Pd3I2O12 (space group C2) / r2SCAN+rVV10 / density 6.09 g/cm³ / energy above competing phases 79 meV/atom / cohesive energy 3.28 eV/atom
Ti2CsTe3 (space group P4/mmm) / r²SCAN / density 4.80 g/cm³ / energy above competing phases 310 meV/atom / cohesive energy 3.52 eV/atom / states at Fermi level 0.48 per eV per atom